First-principles data

Calculations on monoclinic (P21/c) HfO2 with Al on 6.25% of the cation sites, Ce on 3.12% of the cation sites and compensating vacancies on 1.56% of the O sites (stress-free, one quasi-random Hf29Al2CeO63 cell) with HSE06 on r2SCAN+rVV10 geometries (remark: not checked against measurements) yield a highest occupied state relative to that of the ferroelectric Pca2_1 phase (anion alignment) of -0.05 eV and an E_CBM − E_CBM(polar Pca21 phase), aligned at the anions of 0.42 eV.
With HSE06 on r2SCAN+rVV10 geometries, we obtain for monoclinic (P21/c) ZrO2 with Y on 12.5% of the cation sites and compensating vacancies on 3.12% of the O sites, with the dopants filling adjacent cation planes in turn, normal to the polar phase's c axis (stress-free, Zr28Y4O62 cell) (remark: not checked against measurements; the polar phase is strongly distorted) a highest occupied state relative to that of the ferroelectric Pca2_1 phase (anion alignment) of -0.10 eV and an E_CBM − E_CBM(polar Pca21 phase), aligned at the anions of -0.20 eV.
Calculations on monoclinic (P21/c) Hf0.5Zr0.5O2 with Gd on 12.5% of the cation sites, Ge on 6.25% of the cation sites and compensating vacancies on 3.12% of the O sites (stress-free, one quasi-random Hf13Zr13Gd4Ge2O62 cell) with HSE06 on r2SCAN+rVV10 geometries (remark: not checked against measurements; 4f levels left out) yield a highest occupied state relative to that of the ferroelectric Pca2_1 phase (anion alignment) of 0.14 eV and an E_CBM − E_CBM(polar Pca21 phase), aligned at the anions of 0.08 eV.
With HSE06 on r2SCAN+rVV10 geometries, we obtain for ZrO2 with the monoclinic P21/c structure, Ni acceptors on 3.12% of the cation sublattice, O-site vacancies (1.56%) providing charge compensation (zero pressure, one Zr31NiO63 SQS) (remark: not checked against measurements) a highest occupied state relative to that of the ferroelectric Pca2_1 phase (anion alignment) of 0.05 eV and an E_CBM − E_CBM(polar Pca21 phase), aligned at the anions of 0.07 eV.
With HSE06 on r2SCAN+rVV10 geometries, we obtain for monoclinic HfO2 of space group P21/c doped with Gd (6.25% of cation sites) and Ti (3.12% of cation sites), compensated by vacancies on 1.56% of O sites (zero pressure, one Hf29Gd2TiO63 SQS) (remark: not checked against measurements; 4f levels left out) a highest occupied state relative to that of the ferroelectric Pca2_1 phase (anion alignment) of 0.02 eV and an E_CBM − E_CBM(polar Pca21 phase), aligned at the anions of 0.00 eV.
Calculations on tetragonal (P42/nmc) HfO2:Ca with Ca at a cation-site fraction of 3.12% and compensating V_O at an O-site fraction of 1.56% (zero pressure, one Hf31CaO63 SQS) with HSE06 on r2SCAN+rVV10 geometries (remark: not checked against measurements) yield a highest occupied state relative to that of the ferroelectric Pca2_1 phase (anion alignment) of -0.05 eV and an E_CBM − E_CBM(polar Pca21 phase), aligned at the anions of 0.62 eV.
Calculations on Sn:HfO2, tetragonal P42/nmc, 6.25% cation-site substitution with 3.12% O-site vacancies that are not charge-compensated (zero pressure, one Hf30Sn2O62 SQS) with HSE06 on r2SCAN+rVV10 geometries (remark: not checked against measurements) yield a highest occupied state relative to that of the ferroelectric Pca2_1 phase (anion alignment) of 0.20 eV and an E_CBM − E_CBM(polar Pca21 phase), aligned at the anions of 0.56 eV.
Calculations on Al/Si co-doped HfO2 (6.25/3.12 cat.%, antipolar o-phase, Pbca) with 1.56% of its O sites vacant for charge balance (zero pressure, one Hf29Al2SiO63 SQS) with HSE06 on r2SCAN+rVV10 geometries (remark: not checked against measurements) yield a highest occupied state relative to that of the ferroelectric Pca2_1 phase (anion alignment) of 0.12 eV and an E_CBM − E_CBM(polar Pca21 phase), aligned at the anions of 0.29 eV.
Calculations on Gd/Si co-doped Hf0.5Zr0.5O2 (6.25/3.12 cat.%, antipolar o-phase, Pbca) with 1.56% of its O sites vacant for charge balance (zero pressure, one Zr15Hf14Gd2SiO63 SQS) with HSE06 on r2SCAN+rVV10 geometries (remark: not checked against measurements; 4f levels left out) yield a highest occupied state relative to that of the ferroelectric Pca2_1 phase (anion alignment) of -0.12 eV and an E_CBM − E_CBM(polar Pca21 phase), aligned at the anions of 0.11 eV.
With HSE06 on r2SCAN+rVV10 geometries, we obtain for Ga/Sc co-doped Hf0.5Zr0.5O2 (3.12/3.12 cat.%, antipolar o-phase, Pbca) with 1.56% of its O sites vacant for charge balance (zero pressure, one Hf15Zr15GaScO63 SQS) (remark: not checked against measurements) a highest occupied state relative to that of the ferroelectric Pca2_1 phase (anion alignment) of -0.12 eV and an E_CBM − E_CBM(polar Pca21 phase), aligned at the anions of 0.10 eV.
With HSE06 on r2SCAN+rVV10 geometries, we obtain for monoclinic (P21/c) HfO2 with Al on 3.12% of the cation sites and F on 1.56% of the anion sites (stress-free, one quasi-random Hf31AlO63F cell) (remark: not checked against measurements) a highest occupied state relative to that of the ferroelectric Pca2_1 phase (anion alignment) of 0.07 eV and an E_CBM − E_CBM(polar Pca21 phase), aligned at the anions of -0.36 eV.
Calculations on tetragonal Hf0.5Zr0.5O2:Sn (P42/nmc, Sn at 12.5% of cations) (zero pressure, one Hf14Zr14Sn4O64 SQS) with HSE06 on r2SCAN+rVV10 geometries (remark: not checked against measurements) yield a highest occupied state relative to that of the ferroelectric Pca2_1 phase (anion alignment) of -0.08 eV and an E_CBM − E_CBM(polar Pca21 phase), aligned at the anions of 0.06 eV.
Calculations on the antipolar Pbca phase of HfO2 with Cd substituted on 3.12% of the cation sites and 1.56% of the O sites vacant for charge compensation (zero pressure, one Hf31CdO63 SQS) with HSE06 on r2SCAN+rVV10 geometries (remark: not checked against measurements) yield a highest occupied state relative to that of the ferroelectric Pca2_1 phase (anion alignment) of -0.09 eV and an E_CBM − E_CBM(polar Pca21 phase), aligned at the anions of 0.06 eV.
Calculations on tetragonal (P42/nmc) Hf0.5Zr0.5O2 with Ge on 6.25% of the cation sites and uncompensated vacancies on 3.12% of the O sites (stress-free, one quasi-random Hf15Zr15Ge2O62 cell) with HSE06 on r2SCAN+rVV10 geometries (remark: not checked against measurements) yield a highest occupied state relative to that of the ferroelectric Pca2_1 phase (anion alignment) of 0.35 eV and an E_CBM − E_CBM(polar Pca21 phase), aligned at the anions of 0.65 eV.
Calculations on Y+Ta co-substituted ZrO2 with the tetragonal P42/nmc structure (cation-site fractions: 3.12% Y, 3.12% Ta) (zero pressure, one Zr30YTaO64 SQS) with HSE06 on r2SCAN+rVV10 geometries (remark: not checked against measurements) yield a highest occupied state relative to that of the ferroelectric Pca2_1 phase (anion alignment) of -0.19 eV and an E_CBM − E_CBM(polar Pca21 phase), aligned at the anions of 0.13 eV.
Calculations on tetragonal (P42/nmc) HfO2:Ga with Ga at a cation-site fraction of 18.8% and compensating V_O at an O-site fraction of 4.69% (zero pressure, one Hf26Ga6O61 SQS) with HSE06 on r2SCAN+rVV10 geometries (remark: not checked against measurements; the tetragonal cell is distorted, and is tetragonal only on average) yield a highest occupied state relative to that of the ferroelectric Pca2_1 phase (anion alignment) of -0.08 eV and an E_CBM − E_CBM(polar Pca21 phase), aligned at the anions of 0.22 eV.